fluorinated monoclinic HfO2(-111), with 18.3 F per nm², C atom (bonded to O and Mo; one of 6 alike) of intact adsorbed Mo(CO)6, coverage 0.76 per nm²
functional: r2SCAN ΔSCF on r2SCAN+rVV10 geometries
remark: not checked against measurements; the surface is metastable, as it has a lower form; a bond of the surface opens
core-level C 1s binding-energy shift (relative to C bonded to O and Mo in gaseous hexacarbonylmolybdenum): -0.11 eV
initial-state part of the C 1s shift (relative to C bonded to O and Mo in gaseous hexacarbonylmolybdenum): 0.65 eV
final-state (screening) part of the C 1s shift (relative to C bonded to O and Mo in gaseous hexacarbonylmolybdenum): -0.76 eV

clean W(110), C atom (bonded to 3 C and Ru) of intact adsorbed Ru(EtCp)2, surface coverage 0.88 nm⁻²
functional: PBEsol ΔSCF on r2SCAN+rVV10 geometries
remark: not checked against measurements; partly dissociated, with a bond stretched by over 18%
core-level C 1s binding-energy shift (relative to C bonded to 3 C and Ru in gaseous Ru(EtCp)2, after adding the adsorbate-free surface's work function): -0.41 eV

(101) face of alpha-cristobalite SiO₂ carrying 4.9 hydroxyls per square nanometre as single silanols, C atom (bonded to 2 H, C and Ga; one of 3 alike) of intact adsorbed GaEt3, surface coverage 0.61 nm⁻²
functional: HSE06 ΔSCF on r2SCAN+rVV10 geometries
remark: not checked against measurements
core-level C 1s binding-energy shift (relative to C bonded to 2 H, C and Ga in gaseous GaEt3): -0.66 eV

O-covered Mo(110) (0.50 ML, threefold sites, 2×1), C atom (bonded to 3 H and C; one of 2 alike) of intact adsorbed ZnEt2, surface coverage 0.89 nm⁻²
functional: PBEsol ΔSCF on r2SCAN+rVV10 geometries
remark: not checked against measurements; at best metastable, as a reacted form is lower
ΔEB(C 1s) relative to C bonded to 3 H and C in ZnEt2(g), after adding the adsorbate-free surface's work function Φ: -1.41 eV

(2×1)-reconstructed Si(100) surface with one Si–OH and one Si–H per dimer, all Si–OH on the same side of the row, C atom (in C5H8O2; bonded to 2 C and O) of reacted acetylacetone (enol) (inserted into a surface Si-Si bond), surface coverage 0.85 nm⁻²
functional: HSE06 ΔSCF on r2SCAN+rVV10 geometries
remark: not checked against measurements; other products may be lower
C 1s XPS chemical shift with respect to the C atom of gaseous acetylacetone that is bonded to O and 2 C and lies 1.31, 1.38 and 1.49 Å from its non-hydrogen neighbours: -2.29 eV

Ru(0001) slab with an ordered (2×2) overlayer of O adatoms in threefold hcp positions (¼ monolayer), C atom (bonded to 3 H and Si; C-Si 1.86 Å; one of 4 alike) of intact adsorbed SiMe3(NHSiMe3), surface coverage 0.99 nm⁻²
functional: PBEsol ΔSCF on r2SCAN+rVV10 geometries
remark: not checked against measurements; the hole is probably overscreened in this small cell
core-level C 1s binding-energy shift (relative to C bonded to 3 H and Si in gaseous SiMe3(NHSiMe3), after adding the adsorbate-free surface's work function): -0.16 eV

α-Al2O3 (R-3c), C on O's site next to N on O's site, charge -1, atom: C with 1 N at 1.85 Å and 4 Al at 1.90 to 2.08 Å, part of the defect
functional: PBEsol ΔSCF on r2SCAN geometries
remark: such values missed their lab check; less sure, as charge may have moved towards the hole
ΔEB(C 1s) relative to C_Al (q = +1): -9.91 eV

SiO₂/4H-SiC(112̄0) stack, C atom (bonded to 1 C at 1.47 Å and 3 Si at 1.79 to 1.82 Å; bonded to the added C; 7.3 Å into the 4H-SiC from the interface) at interstitial C (charge -2; 6.5 Å into the 4H-SiC from the interface) in a stack
functional: r2SCAN ΔSCF on HSE06 geometries
remark: atoms' shifts narrowly missed their lab check; one small model of the interface
change in the same atom's C 1s binding energy on introducing the defect: -1.77 eV